DFT results

At the DFT-r2SCAN level, neutral interstitial Ca in CaInVF6 (P312) (27-atom supercell, elemental reference states) (remark: doubtful: it includes the strain energy of another functional's geometry) shows an energy of formation of -3.6 eV. At the BEEF-vdW level, Ba5Se4Te (Immm) (remark: doubtful: it includes the strain energy of another functional's geometry) shows an E_f of -2.1 eV per atom. According to DFT-PBEsol, the (110) face of Pt5Zn (P4/mmm) (film 9.7 angstroms in thickness) has an E_surf of 2.1 J m⁻². According to DFT-PBEsol, MoN (P6_3/mmc) has a N(E) within ~0.4 eV of E_F of 0.433 states/eV per atom.